Task: estimate the transition-state theory on r2SCAN+rVV10 (no better than guessing on published processes) result for the initial uptake of tetrakis(dimethylamido)hafnium after the inhibitor bis(dimethylamino)dimethylsilane (100 Pa; a layer with a one-molecule gap in each cell wherever it stays) on clean C54-TiSi₂(001) relative to a-HfO₂ with a surface coverage of 6.7 OH nm⁻² (precursor supplied at 10 Pa) (remark: this method missed its lab check on sticking probabilities; first steps on ideal surfaces, not a film's selectivity; one patch of a glass that a learned potential made; the slab has a lower form; this approach missed its lab check on selectivity; uptake on HfO2 may be too high; uptake on TiSi2(001) may be too high).
Answer: base-10 logarithm of the TiSi₂(001)-to-HfO₂ uptake rate ratio at 150 °C 0.0, base-10 logarithm of the TiSi₂(001)-to-HfO₂ uptake rate ratio at 250 °C 0.0 and base-10 logarithm of the TiSi₂(001)-to-HfO₂ uptake rate ratio at 350 °C 0.0